1. PdAuIn8 in C222, orthorhombic: MACE-MPA-0 (machine-learned potential) GH 6.78 GPa, aggregate Young's modulus Y (VRH) 19.32 GPa, highest zone-center phonon frequency of the computed cell 141.4 cm-1, AuIn4–PdIn4 mixing energy (Ccce endmembers as reference) -1.317 meV/atom, Voigt-Reuss-Hill Poisson ratio ν_VRH 0.424, longitudinal wave velocity of the polycrystalline aggregate 2.523 km/s
2. Sc3B5As7P in Pm: PET-OMat-S (machine-learned potential) GH 35.90 GPa, aggregate Young's modulus Y (VRH) 87.89 GPa, highest zone-center phonon frequency of the computed cell 679.4 cm-1, Sc3B5As8–Sc3B5P8 mixing energy (Pm endmembers as reference) 3.079 meV/atom
3. MgZnCd4O6 in Cm, monoclinic: SevenNet-0 (machine-learned potential) GH 25.21 GPa, aggregate Young's modulus Y (VRH) 69.85 GPa, highest zone-center phonon frequency of the computed cell 498.8 cm-1, MgZn5O6–MgCd5O6 mixing energy (P31m endmembers as reference) -3.309 meV/atom
4. rock-salt zinc(II) oxide: DFT (PBE) GH 61.55 GPa, aggregate Young's modulus Y (VRH) 164.3 GPa, c11 219.7 GPa, c12 138.6 GPa, c44 81.41 GPa, Voigt-Reuss-Hill Poisson ratio ν_VRH 0.335 [measured: ZnO (P63mc): Young's modulus = 123.5 GPa (polycrystal, 298 K); ZnO (wurtzite, P63mc): shear modulus = 45.55 GPa (single crystal, 293 K, Hill average from single-crystal constants, ultrasonic pulse), Poisson's ratio = 0.35 (single crystal, average computed from measured stiffnesses)]
5. Ti2TaRuO8 in Immm, orthorhombic: MACE-MPA-0 (machine-learned potential) GH 85.83 GPa, aggregate Young's modulus Y (VRH) 226.3 GPa, highest zone-center phonon frequency of the computed cell 736.3 cm-1, Voigt-Reuss-Hill Poisson ratio ν_VRH 0.318, longitudinal wave velocity of the polycrystalline aggregate 7.166 km/s, aggregate shear-wave velocity VS 3.699 km/s
6. BaSr2Pt3Sb3 in R32: PET-MAD-S 1.6 (machine-learned potential) GH 20.78 GPa, aggregate Young's modulus Y (VRH) 56.27 GPa, highest zone-center phonon frequency of the computed cell 186.2 cm-1, BaPtSb–SrPtSb mixing energy (P-6m2 endmembers as reference) 8.545 meV/atom, Voigt-Reuss-Hill Poisson ratio ν_VRH 0.354, longitudinal wave velocity of the polycrystalline aggregate 3.331 km/s
7. Mg3TeSe2 in Cmc21, orthorhombic: MACE-MPA-0 (machine-learned potential) GH 16.02 GPa, aggregate Young's modulus Y (VRH) 42.69 GPa, highest zone-center phonon frequency of the computed cell 263.9 cm-1, MgTe–MgSe mixing energy (P63mc endmembers as reference) 5.729 meV/atom, Voigt-Reuss-Hill Poisson ratio ν_VRH 0.333, longitudinal wave velocity of the polycrystalline aggregate 4.341 km/s
8. rock-salt strontium selenide in Fm-3m, cubic: DFT (PBE) GH 27.12 GPa, aggregate Young's modulus Y (VRH) 66.80 GPa, c11 93.62 GPa, c12 15.43 GPa, c44 21.15 GPa, Voigt-Reuss-Hill Poisson ratio ν_VRH 0.232
9. ordered KSnAs0.5Sb0.5 in P3m1, trigonal: DFT (PBE) GH 13.51 GPa, aggregate Young's modulus Y (VRH) 33.77 GPa, c11 45.55 GPa, c12 14.56 GPa, c13 13.15 GPa
10. MnVN2 in R-3m: SevenNet-l3i5 (machine-learned potential) GH 90.64 GPa, aggregate Young's modulus Y (VRH) 247.1 GPa, c11 433.5 GPa, c12 257.9 GPa, c13 235.0 GPa, c33 388.7 GPa
11. ordered Si0.75Ge0.25C in P-43m, cubic: DFT (r2SCAN) GH 191.0 GPa, aggregate Young's modulus Y (VRH) 444.2 GPa, SiC–GeC mixing energy (F-43m endmembers as reference) 7.118 meV/atom, Voigt-Reuss-Hill Poisson ratio ν_VRH 0.163, empirical Vickers hardness estimate 28.84 GPa, longitudinal wave velocity of the polycrystalline aggregate 10.95 km/s
12. SnPbAl4O8 in Pm, monoclinic: SevenNet-0+D3(BJ) (machine-learned potential) GH 33.51 GPa, aggregate Young's modulus Y (VRH) 85.17 GPa, highest zone-center phonon frequency of the computed cell 867.8 cm-1, PbAl2O4–SnAl2O4 mixing energy (Ama2 endmembers as reference) -2.693 meV/atom, Voigt-Reuss-Hill Poisson ratio ν_VRH 0.271, longitudinal wave velocity of the polycrystalline aggregate 4.771 km/s